At the rev-vdW-DF2 level, HfMoSe3Te (P3m1, trigonal) shows a C44 of 8.86 GPa and a ν_VRH of 0.277.